1. LiB(0001) slab (#166): r²SCAN+D4 surface energy γ 0.2 J/m²
2. RuP4 (P41212), (102) surface: r2SCAN meta-GGA surface energy γ 1.5 J/m²
3. GeF2 (P212121), (021) surface: r²SCAN+D4 surface energy γ 0.2 J/m²
4. LuMgAu2Sn2 (P-4m2), (210) surface: r2SCAN meta-GGA surface energy γ 1.2 J/m²
5. Fe2AlGe2 (P-4c2), (112) surface: r2SCAN meta-GGA (remark: perhaps lowered by a distortion) surface energy γ 1.1 J/m²
6. SOF<sub>2</sub>(010) slab (#29): r²SCAN+rVV10 surface energy γ 0.1 J/m²
7. BeCoB(21-31) slab (#189): r2SCAN meta-GGA surface energy γ 2.3 J/m²
8. Ga<sub>2</sub>AuLi(111) slab (#225): r2SCAN meta-GGA surface energy γ 0.5 J/m²
9. Hf2TiIr3Zn3 (Cmcm), (010) surface: r2SCAN meta-GGA surface energy γ 1.8 J/m²
10. In<sub>4</sub>C<sub>6</sub>Te<sub>5</sub>(0001) slab (#143): r²SCAN+rVV10 surface energy γ 0.1 J/m²
11. SbBr<sub>4</sub>(110) slab (#215): r²SCAN+rVV10 surface energy γ 0.0 J/m²
12. NiSmB<sub>4</sub>(112) slab (#65), non-spin-polarized: r2SCAN meta-GGA surface energy γ 2.2 J/m²